Relaxed structures from a DFT study of an ordered alloy with Ge on 1 of 8 Al sites in AlN (P63mc); wurtzite structure, neutral Al7GeN8 cell of symmetry P3m1, in shear on (10-10) along [-12-10]

They can include metastable forms, forms that only their symmetry keeps from distorting, and reference structures, such as a clean host or a free molecule. Many lattices were held, and may come from another functional.

The crystal with its guest (Al7GeN8), relaxed in r2SCAN with the lattice free:
{"group": "P3m1", "cell": {"a": 6.261, "c": 5.071}, "sites": [["Al", "1b", "1/3", "2/3", 0.5046], ["Al", "3d", 0.0011, 0.5006, 0.0012], ["Al", "3d", 0.3397, 0.1699, 0.5007], ["Ge", "1a", 0, 0, 0.0032], ["N", "1a", 0, 0, 0.5868], ["N", "1b", "1/3", "2/3", 0.1253], ["N", "3d", 0.0017, 0.5009, 0.6261], ["N", "3d", 0.3497, 0.1749, 0.1267]]}

The crystal with its guest (Al7GeN8, net moment 0.8 μB), relaxed in r2SCAN with the lattice free:
{"group": "P3m1", "cell": {"a": 6.271, "c": 5.106}, "sites": [["Al", "1b", "1/3", "2/3", 0.5026], ["Al", "3d", 0.0014, 0.5007, 0.9984], ["Al", "3d", 0.3417, 0.1708, 0.5028], ["Ge", "1a", 0, 0, 0.0819], ["N", "1a", 0, 0, 0.5051], ["N", "1b", "1/3", "2/3", 0.1243], ["N", "3d", 0.0021, 0.5011, 0.6266], ["N", "3d", 0.3592, 0.1796, 0.1289]]}

The crystal with its guest (Al7GeN8), relaxed in r2SCAN with the lattice free:
{"group": "Cm", "cell": {"a": 10.801, "b": 6.283, "c": 5.071, "beta": 90.43}, "sites": [["Al", "2a", 0.1635, 0, 0.5022], ["Al", "2a", 0.1654, 0.5, 0.4954], ["Al", "2a", 0.3318, 0.5, 0.997], ["Al", "4b", 0.0839, 0.2499, 0.9996], ["Al", "4b", 0.4172, 0.2559, 0.4979], ["Ge", "2a", 0.3377, 0, 0.9981], ["N", "2a", 0.1632, 0, 0.8793], ["N", "2a", 0.1651, 0.5, 0.8746], ["N", "2a", 0.3309, 0.5, 0.3713], ["N", "2a", 0.3325, 0, 0.4122], ["N", "4b", 0.0832, 0.2503, 0.3752], ["N", "4b", 0.4208, 0.2669, 0.8702]]}
